Calculated properties

Formula & Space group & Case & Functional & Surface energy referenced to the bulk and molecular H2 [J/m²] \\
\hline
diamond-cubic Ge & Fd-3m & (001) surface, 5.8 Å film, hydrogen-capped & MACE-MPA-0 (machine-learned potential) & 0.561 \\